First-principles data

formula; case; functional; remark; result
amorphous ternary oxide containing indium and zinc in a mole ratio of 1 to 5; O atom (bonded to 1 In and 3 Zn at 1.93 to 2.32 Å), undefected host, quenched structure no. 6; LAK on r²SCAN geometries; "such values missed their lab check; a learned potential made the glass"; electric quadrupole coupling constant C_Q of the O-17 nucleus 1.98 MHz
a-In–Ga–Zn–O with cation ratio In:Ga:Zn = 1:2:1; "O atom (bonded to 1 In and 2 Ga; 3.76 Å from the defect) at interstitial H (charge +1; as a hydroxyl; nearest metals Ga at 2.4 Å, Ga at 2.5 Å, Zn at 2.9 Å, In at 3.1 Å and Ga at 3.2 Å)"; LAK on r²SCAN geometries; "such values missed their lab check; a learned potential made the glass"; electric quadrupole coupling constant C_Q of the O-17 nucleus 5.10 MHz
amorphous In-Ga oxide (In:Ga = 3:1); "O atom (bonded to 3 In and 1 Ga; 3.41 Å from the defect) at interstitial H (charge +1; as a hydroxyl; nearest metals Ga at 2.4 Å, In at 2.6 Å, In at 2.7 Å, In at 3.4 Å and In at 3.6 Å)"; r2SCAN; "such values missed their lab check; a learned potential made the glass"; "electric quadrupole coupling constant C_Q of the O-17 nucleus -1.64 MHz; electric field gradient asymmetry parameter 0.78"
amorphous ternary oxide containing gallium and zinc in a mole ratio of 1 to 1; "O atom (bonded to 2 Ga and 1 Zn; 2.78 Å from the defect) at interstitial H (charge +1; as a hydroxyl; nearest metals Ga at 2.4 Å, Zn at 2.4 Å, Ga at 2.7 Å, Ga at 2.7 Å and Zn at 2.9 Å)"; HSE06 on r²SCAN geometries; "such values missed their lab check; a learned potential made the glass; includes a lasting rearrangement of the glass"; electric quadrupole coupling constant C_Q of the O-17 nucleus 6.06 MHz